E-phase TiNiSi(201), treated as non-magnetic by r2SCAN meta-GGA -> surface formation energy 2.6 J m⁻²
NaIn3 (Pnma), (011) surface by r2SCAN meta-GGA -> surface formation energy 0.4 J m⁻²
Fe4Co3Ni(100) (No. 229) by DFT (PBEsol) -> surface formation energy 2.8 J m⁻²
ordered Mg0.25Zn0.75Se(100) (No. 31) by r2SCAN meta-GGA -> surface formation energy 0.4 J m⁻²
CsTaSeS2(130) (No. 36) by r2SCAN+rVV10 -> surface formation energy 0.3 J m⁻²
Ta3W(111) (No. 123) by r2SCAN meta-GGA -> surface formation energy 3.0 J m⁻²
Cd3InCr8AsSe3S12(100) (No. 6) by r2SCAN meta-GGA (remark: may be polar) -> surface formation energy 0.9 J m⁻²
LaWO3(010) (No. 62) by r2SCAN meta-GGA -> surface formation energy 1.4 J m⁻²
Y4AuTe3(201) (No. 65) by r2SCAN+rVV10 -> surface formation energy 0.7 J m⁻²
Nb4Mn4Fe9Os3Ge4(12-32) (No. 146) by r2SCAN+rVV10 -> surface formation energy 2.6 J m⁻²
Zr2(BO4)(PO4) (I-4), (112) surface by r2SCAN meta-GGA -> surface formation energy 0.6 J m⁻²
osmium monoboride (OsB) (No. 109), (105) surface by r2SCAN meta-GGA -> surface formation energy 3.3 J m⁻²
CuScZrS4(110) (No. 74) by r2SCAN meta-GGA -> surface formation energy 0.6 J m⁻²
spinel silicon nitride(210) by r2SCAN meta-GGA -> surface formation energy 3.2 J m⁻² [lab value: Si3N4 (phase not stated): mean surface energy = 1.8 J/m² (clean powder surface)]
MgCd2TeSe2(110) (No. 119) by r2SCAN+rVV10 -> surface formation energy 0.6 J m⁻²
Rh2NbAl (P4/mmm), (103) surface by r2SCAN meta-GGA -> surface formation energy 2.5 J m⁻²
TaNb4Mn4P4(121) (No. 87) by r2SCAN meta-GGA -> surface formation energy 2.0 J m⁻²
Ti4Cr2Ge5(010) (No. 72) by r2SCAN meta-GGA -> surface formation energy 1.7 J m⁻²
Be4Ga2Ge3SiN10(100) (No. 4) by r2SCAN meta-GGA -> surface formation energy 2.0 J m⁻²
LaCrO3 (R-3c), (11-20) surface by r2SCAN+U -> surface formation energy 1.5 J m⁻²
Sr7Al6ZrO18 (R-3), (14-50) surface by r2SCAN meta-GGA -> surface formation energy 1.3 J m⁻²
Ni4Pd3Cu(113) (No. 99) by r2SCAN meta-GGA -> surface formation energy 1.8 J m⁻²
FePtGa (P63/mmc), (10-13) surface by r2SCAN meta-GGA (remark: perhaps lowered by a distortion) -> surface formation energy 1.4 J m⁻²
Rh2CCl2(0001) (No. 164) by r2SCAN meta-GGA -> surface formation energy 0.0 J m⁻²